DFT results

When cubic hafnium(IV) sulfide [Pa-3] is calculated with LDA (VWN) (remark: doubtful: it includes the strain energy of another functional's geometry), the energy relative to the 1T phase is 248.9 meV per atom.

When hexagonal stannic selenide [P6_3/mmc] is calculated with HSE06+D3(BJ) (remark: doubtful: it includes the strain energy of another functional's geometry), the energy relative to the 1T phase is 278.5 meV per atom.

When cubic stannic sulfide [Fd-3m] is calculated with r²SCAN+rVV10 (remark: doubtful: it includes the strain energy of another functional's geometry), the energy relative to the 1T phase is 1.91 meV per atom.